{"compound": "single water molecule incorporated molecularly or as two hydroxyl groups in amorphous indium gallium zinc oxide (In:Ga:Zn = 1:2:1)", "system": "at a site beside a void where it rests at charge 0 as two hydroxyls, with O bonded to Ga at 1.88 Å, In at 2.18 Å, and O bonded to Ga at 1.90 Å, In at 2.33 Å", "method": "HSE", "remark": "a learned potential made the glass; not checked against measurements, and a related check on crystals missed; one site in one model", "energy difference ΔE (two hydroxyls minus intact molecule) [eV]": -0.60}